According to r²SCAN, Ti6Pt7Ga16 in Fm-3m has a volume of 15.8 Å³ per atom.
According to r²SCAN, Rb4ZrO4 in P-1 has a volume of 23.0 Å³ per atom.
According to r²SCAN, Mg2Au4Al3 in Cmce has a volume of 17.9 Å³ per atom.
According to r²SCAN, MgAgGa3 in P21/m has a volume of 18.0 Å³ per atom.
At the r²SCAN level, IrF4 (iridium tetrafluoride) in P212121 shows a volume of 12.5 Å³ per atom.
According to r2SCAN+rVV10, C9H6O4Zn in P21/c has a volume of 9.8 Å³ per atom.
According to r²SCAN, Y4Sc3Pd2 in C2/m has a volume of 26.4 Å³ per atom.
At the r2SCAN+rVV10 level, Na2InPuBr8 in P2/m shows a volume of 31.1 Å³ per atom.